gas-phase fragmentation [Co(CO)(NO)(PF₃)]⁺ → [Co(NO)(PF₃)]⁺ + CO
functional: ωB97M-V//ωB97X-D3(BJ)
remark: not checked against measurements; spin-contaminated
fragmentation energy at 0 K: 1.17 eV

gas-phase cleavage of the parent ion MoBr₂⁺ into the fragment ion MoBr⁺ and atomic Br
functional: ωB97M-V//ωB97X-D3(BJ)
remark: not checked against measurements
fragmentation energy at 0 K: 2.63 eV

gas-phase cleavage of the parent ion MoO₂F⁺ into the fragment ion MoO₂⁺ and atomic F
functional: ωB97M-V//ωB97X-D3(BJ)
remark: not checked against measurements
fragmentation energy at 0 K: 4.85 eV

gas-phase reaction CF₂Br⁻ → CF₂⁻ + Br
functional: ωB97M-V//ωB97X-D3(BJ)
remark: not checked against measurements
fragmentation energy at 0 K: 3.45 eV